Compound & System & Method & Remark & Result \\
\hline
amorphous InGaZnO_x (In/Ga/Zn molar ratio 4/1/1) & In atom (bonded to 5 O and 1 H; to 6 O without the defect; 2.32 Å from the defect) at interstitial H (charge -1; as H on metal; nearest metals Zn at 1.7 Å, In at 2.3 Å, In at 2.4 Å, In at 2.5 Å and In at 3.0 Å) & r²SCAN & not checked against measurements; a learned potential made the glass; usually not the lowest form at this charge; includes a lasting rearrangement of the glass; without the cell's charged background, about 0.2 eV higher per unit of positive charge; with the core hole its sign may differ & initial-state In 1s binding-energy shift (relative to its element's mean in the defect-free film) 0.36 eV; initial-state In 1s binding-energy shift (relative to the same atom without the defect) 0.45 eV \\
amorphous InGaZnO_x (In/Ga/Zn molar ratio 2/1/1) & In atom (bonded to 6 O; 2.22 Å from the defect) at an O vacancy (charge +2; the missing O was bonded to 4 In; nearest metals In at 2.1 Å, In at 2.2 Å, In at 2.6 Å, In at 2.9 Å and In at 3.5 Å) & r²SCAN & not checked against measurements; a learned potential made the glass; without the cell's charged background, about 0.2 eV higher per unit of positive charge; with the core hole its sign may differ & initial-state In 1s binding-energy shift (relative to its element's mean in the defect-free film) 0.33 eV; initial-state In 1s binding-energy shift (relative to the same atom without the defect) 0.16 eV \\
amorphous InGaZnO_x (In/Ga/Zn molar ratio 5/1/3) & In atom (bonded to 5 O; to 6 O without the defect; 3.20 Å from the defect) at interstitial H (charge -1; as a hydroxyl; nearest metals Zn at 2.6 Å, In at 2.8 Å, In at 2.9 Å, In at 3.1 Å and In at 3.1 Å) & r²SCAN & not checked against measurements; a learned potential made the glass; metals trap two of the electrons, and in HSE06 such forms are almost never as stable as charge +1; includes a lasting rearrangement of the glass; without the cell's charged background, about 0.2 eV higher per unit of positive charge; with the core hole its sign may differ & initial-state In 1s binding-energy shift (relative to its element's mean in the defect-free film) -0.28 eV; initial-state In 1s binding-energy shift (relative to the same atom without the defect) -0.33 eV \\
amorphous InGaZnO4 & In atom (bonded to 5 O; to 6 O without the defect; 2.35 Å from the defect) at an O vacancy (charge +2; the missing O was bonded to 2 In and 2 Zn; nearest metals Zn at 2.1 Å, In at 2.3 Å, In at 2.4 Å, Zn at 2.6 Å and Ga at 3.2 Å) & r²SCAN & not checked against measurements; a learned potential made the glass; without the cell's charged background, about 0.2 eV higher per unit of positive charge; with the core hole its sign may differ & initial-state In 1s binding-energy shift (relative to its element's mean in the defect-free film) 0.42 eV; initial-state In 1s binding-energy shift (relative to the same atom without the defect) 0.63 eV \\
In$_{2}$O$_{3}$ in the amorphous state & In atom (bonded to 6 O; 3.46 Å from the defect) at interstitial H (charge +1; as a hydroxyl; nearest metals In at 2.7 Å, In at 2.8 Å, In at 3.1 Å, In at 3.2 Å and In at 3.2 Å) & r²SCAN & not checked against measurements; a learned potential made the glass; includes a lasting rearrangement of the glass; without the cell's charged background, about 0.2 eV higher per unit of positive charge; with the core hole its sign may differ & initial-state In 1s binding-energy shift (relative to its element's mean in the defect-free film) 0.12 eV; initial-state In 1s binding-energy shift (relative to the same atom without the defect) 0.04 eV \\
amorphous In-Ga-Zn oxide (In:Ga:Zn = 2:2:1) & In atom (bonded to 6 O; 2.67 Å from the defect) at interstitial H (charge +1; as a hydroxyl; nearest metals Ga at 2.3 Å, Ga at 2.5 Å, Ga at 2.6 Å, In at 2.7 Å and In at 3.5 Å) & r²SCAN & not checked against measurements; a learned potential made the glass; includes a lasting rearrangement of the glass; without the cell's charged background, about 0.2 eV higher per unit of positive charge; with the core hole its sign may differ & initial-state In 1s binding-energy shift (relative to its element's mean in the defect-free film) -0.02 eV; initial-state In 1s binding-energy shift (relative to the same atom without the defect) -0.03 eV \\
non-crystalline In-Zn oxide of metal composition In:Zn = 5:1 & In atom (bonded to 6 O; 2.85 Å from the defect) at interstitial H (charge +1; as a hydroxyl; nearest metals In at 2.5 Å, In at 2.7 Å, In at 2.8 Å, In at 2.8 Å and In at 2.9 Å) & r²SCAN & not checked against measurements; a learned potential made the glass; without the cell's charged background, about 0.2 eV higher per unit of positive charge; with the core hole its sign may differ & initial-state In 1s binding-energy shift (relative to its element's mean in the defect-free film) 0.32 eV; initial-state In 1s binding-energy shift (relative to the same atom without the defect) 0.28 eV \\
amorphous InGaZnO_x (In/Ga/Zn molar ratio 5/1/6) & In atom (bonded to 4 O; 3.74 Å from the defect) at an O vacancy (charge +2; the missing O was bonded to 2 In and 2 Zn; nearest metals Zn at 1.9 Å, In at 2.2 Å, In at 2.3 Å, Zn at 2.6 Å and Ga at 3.2 Å) & r²SCAN & not checked against measurements; a learned potential made the glass; without the cell's charged background, about 0.2 eV higher per unit of positive charge; with the core hole its sign may differ & initial-state In 1s binding-energy shift (relative to its element's mean in the defect-free film) 0.45 eV; initial-state In 1s binding-energy shift (relative to the same atom without the defect) -0.12 eV \\
non-crystalline In-Ga oxide of metal composition In:Ga = 1:1 & In atom (bonded to 5 O and 1 H; to 6 O without the defect; 2.37 Å from the defect) at an O vacancy holding one H (charge +1; as H on metal; the missing O was bonded to 4 In; nearest metals In at 2.2 Å, In at 2.3 Å, In at 2.4 Å, In at 2.5 Å and In at 3.7 Å) & r²SCAN & not checked against measurements; a learned potential made the glass; without the cell's charged background, about 0.2 eV higher per unit of positive charge; with the core hole its sign may differ & initial-state In 1s binding-energy shift (relative to its element's mean in the defect-free film) -0.18 eV; initial-state In 1s binding-energy shift (relative to the same atom without the defect) 0.01 eV \\
amorphous InGaZnO_x (In/Ga/Zn molar ratio 1/1/2) & In atom (bonded to 6 O; 3.06 Å from the defect) at an O vacancy holding two H (charge 0; as two H on metals; the missing O was bonded to 2 In and 2 Zn; nearest metals Zn at 1.8 Å, In at 2.2 Å, In at 2.4 Å, Zn at 3.0 Å and Ga at 3.4 Å) & r²SCAN & not checked against measurements; a learned potential made the glass; with the core hole its sign may differ & initial-state In 1s binding-energy shift (relative to its element's mean in the defect-free film) -0.61 eV; initial-state In 1s binding-energy shift (relative to the same atom without the defect) 0.03 eV \\
amorphous InGaZnO_x (In/Ga/Zn molar ratio 10/1/1) & In atom (bonded to 6 O; 2.46 Å from the defect) at interstitial H (charge -1; as a hydroxyl; nearest metals In at 2.4 Å, In at 2.5 Å, In at 2.6 Å, In at 2.9 Å and In at 3.1 Å) & r²SCAN & not checked against measurements; a learned potential made the glass; it may ionize in a larger cell; metals trap two of the electrons, and in HSE06 such forms are almost never as stable as charge +1; without the cell's charged background, about 0.2 eV higher per unit of positive charge; with the core hole its sign may differ & initial-state In 1s binding-energy shift (relative to its element's mean in the defect-free film) -0.34 eV; initial-state In 1s binding-energy shift (relative to the same atom without the defect) -0.28 eV \\
amorphous In-Ga-Zn oxide (In:Ga:Zn = 3:1:2) & In atom (bonded to 5 O; 3.07 Å from the defect) at interstitial H (charge +1; as a hydroxyl; nearest metals Zn at 2.5 Å, In at 2.7 Å, Ga at 2.8 Å, Ga at 3.0 Å and In at 3.1 Å) & r²SCAN & not checked against measurements; a learned potential made the glass; the structure isn't a minimum in HSE06; without the cell's charged background, about 0.2 eV higher per unit of positive charge; with the core hole its sign may differ & initial-state In 1s binding-energy shift (relative to its element's mean in the defect-free film) 0.13 eV; initial-state In 1s binding-energy shift (relative to the same atom without the defect) 0.08 eV \\
amorphous InGaZnO_x (In/Ga/Zn molar ratio 1/3/2) & In atom (bonded to 6 O; 2.82 Å from the defect) at an O vacancy holding two H (charge +2; as one H on metal and a hydroxyl; the missing O was bonded to 1 In, 1 Ga and 2 Zn; nearest metals Ga at 1.7 Å, Zn at 2.1 Å, Zn at 2.3 Å, In at 2.8 Å and Ga at 3.5 Å) & r²SCAN & not checked against measurements; a learned potential made the glass; without the cell's charged background, about 0.2 eV higher per unit of positive charge; with the core hole its sign may differ & initial-state In 1s binding-energy shift (relative to its element's mean in the defect-free film) 0.17 eV; initial-state In 1s binding-energy shift (relative to the same atom without the defect) 0.02 eV \\
non-crystalline In-Zn oxide of metal composition In:Zn = 1:1 & In atom (neighbours O at 2.07, 2.09, 2.10 and 2.23 Å; H at 1.95 Å; nearest metal In at 3.11 Å; 1.95 Å from the defect) at interstitial H (charge -1; as H on metal; nearest metals In at 2.0 Å, In at 2.0 Å, Zn at 2.8 Å, In at 2.9 Å and In at 3.8 Å) & r²SCAN & not checked against measurements; a learned potential made the glass; usually not the lowest form at this charge; without the cell's charged background, about 0.2 eV higher per unit of positive charge; with the core hole its sign may differ & initial-state In 1s binding-energy shift (relative to its element's mean in the defect-free film) 0.07 eV; initial-state In 1s binding-energy shift (relative to the same atom without the defect) -0.17 eV \\
amorphous In-Ga-Zn oxide (In:Ga:Zn = 2:1:2) & In atom (bonded to 5 O; 2.52 Å from the defect) at an O vacancy holding two H (charge +2; as one H on metal and a hydroxyl; the missing O was bonded to 3 In and 1 Ga; nearest metals Ga at 1.8 Å, In at 2.3 Å, In at 2.5 Å, In at 2.5 Å and Ga at 3.6 Å) & r²SCAN & not checked against measurements; a learned potential made the glass; without the cell's charged background, about 0.2 eV higher per unit of positive charge; with the core hole its sign may differ & initial-state In 1s binding-energy shift (relative to its element's mean in the defect-free film) 0.31 eV; initial-state In 1s binding-energy shift (relative to the same atom without the defect) 0.04 eV \\
amorphous In-Ga-Zn oxide (In:Ga:Zn = 3:1:1) & In atom (bonded to 5 O; to 6 O without the defect; 2.52 Å from the defect) at an O vacancy (charge +2; the missing O was bonded to 2 In, 1 Ga and 1 Zn; nearest metals Zn at 2.1 Å, In at 2.5 Å, In at 2.5 Å, Ga at 2.7 Å and In at 3.5 Å) & r²SCAN & not checked against measurements; a learned potential made the glass; includes a lasting rearrangement of the glass; without the cell's charged background, about 0.2 eV higher per unit of positive charge; with the core hole its sign may differ & initial-state In 1s binding-energy shift (relative to its element's mean in the defect-free film) -0.05 eV; initial-state In 1s binding-energy shift (relative to the same atom without the defect) 0.28 eV \\
non-crystalline In-Ga oxide of metal composition In:Ga = 3:1 & In atom (bonded to 6 O; 3.84 Å from the defect) at interstitial H (charge +1; as a hydroxyl; nearest metals Ga at 2.4 Å, In at 2.5 Å, Ga at 2.5 Å, In at 2.6 Å and In at 3.3 Å) & r²SCAN & not checked against measurements; a learned potential made the glass; without the cell's charged background, about 0.2 eV higher per unit of positive charge; with the core hole its sign may differ & initial-state In 1s binding-energy shift (relative to its element's mean in the defect-free film) -0.49 eV; initial-state In 1s binding-energy shift (relative to the same atom without the defect) 0.06 eV \\
amorphous InGaZnO_x (In/Ga/Zn molar ratio 4/2/3) & In atom (bonded to 5 O; 3.08 Å from the defect) at interstitial H (charge +1; as a hydroxyl; nearest metals In at 2.6 Å, In at 2.6 Å, In at 2.7 Å, Ga at 2.8 Å and In at 3.0 Å) & r²SCAN & not checked against measurements; a learned potential made the glass; without the cell's charged background, about 0.2 eV higher per unit of positive charge; with the core hole its sign may differ & initial-state In 1s binding-energy shift (relative to its element's mean in the defect-free film) 0.13 eV; initial-state In 1s binding-energy shift (relative to the same atom without the defect) 0.13 eV \\
amorphous InGaZnO_x (In/Ga/Zn molar ratio 1/2/1) & In atom (neighbours O at 2.08, 2.10, 2.10, 2.16, 2.22 and 2.48 Å; nearest metal In at 3.20 Å), non-defective cell, melt-quench realization 4 & r²SCAN & not checked against measurements; a learned potential made the glass & initial-state In 1s binding-energy shift (relative to its element's mean in the defect-free film) -0.37 eV \\
amorphous In-Ga oxide (In:Ga = 1:5) & In atom (bonded to 5 O; 3.94 Å from the defect) at an O vacancy holding one H (charge +1; as H on metal; the missing O was bonded to 3 Ga; nearest metals Ga at 1.8 Å, Ga at 2.2 Å, Ga at 2.3 Å, Ga at 2.8 Å and Ga at 3.4 Å) & r²SCAN & not checked against measurements; a learned potential made the glass; without the cell's charged background, about 0.2 eV higher per unit of positive charge; with the core hole its sign may differ & initial-state In 1s binding-energy shift (relative to its element's mean in the defect-free film) 0.35 eV; initial-state In 1s binding-energy shift (relative to the same atom without the defect) 0.03 eV \\
amorphous InGaZnO_x (In/Ga/Zn molar ratio 1/3/6) & In atom (bonded to 5 O; to 6 O without the defect; 2.58 Å from the defect) at interstitial H (charge +1; as a hydroxyl; nearest metals Ga at 2.3 Å, Zn at 2.5 Å, In at 2.6 Å, In at 2.9 Å and Ga at 2.9 Å) & r²SCAN & not checked against measurements; a learned potential made the glass; without the cell's charged background, about 0.2 eV higher per unit of positive charge; with the core hole its sign may differ & initial-state In 1s binding-energy shift (relative to its element's mean in the defect-free film) 0.49 eV; initial-state In 1s binding-energy shift (relative to the same atom without the defect) 0.04 eV \\